First-principles data

Si-N cleavage reaction in the SiN_x wet etch by aqueous HF (model cluster Si(NH$_{2}$)$_{2}$(OH)-NHSiH$_{3}$), 6 additional explicit water molecules, 1 M etchant, associative mechanism / r²SCAN-D4/SMD//B3LYP-D4 (remark: this method missed its lab check; in ωB97M-V/SMD it lies below a neighboring minimum, so is no barrier from that side) / ΔG$_{TS6}$ relative to the separated reactants, H-transfer step, 25 °C -49.8 kJ/mol